DFT results

N adatom on bare GaAs(110) | r2SCAN+rVV10 (remark: not checked against measurements; the adatom is metastable, as it's lower once it enters or rearranges the surface) | adsorption energy from the free atom (negative if bound): -2.642 eV
pristine Cu(111) surface, reaction Si2H6 → SiH3* + SiH3* (dissociative adsorption), surface supercell of 0.88 nm² | r2SCAN+rVV10 | zero-point correction to the adsorption energy before reaction: -0.04 eV | zero-point correction to the reaction energy (from the separated reactants to the product): -0.07 eV
wurtzite GaN with Li on 8.33% of the cation sites and Ta on 8.33% of the cation sites, stress-free, one quasi-random Ga40Li4Ta4N48 cell, lowest unconstrained path found for polarization reversal in 48 formula units | DFT (LDA) (remark: not checked against measurements) | switching barrier: 84.4 meV per formula unit
HCOO(ads) on CH2CHCH2-precovered Rh(211) with a CH2CHCH2 areal density of 2.8 × 10^14 cm⁻², A = 1.07 nm² | rev-vdW-DF2 | net Bader charge on the adsorbate: -0.60 e | work function change on adsorption: -0.06 eV | highest harmonic wavenumber of the adsorbate: 2926 cm-1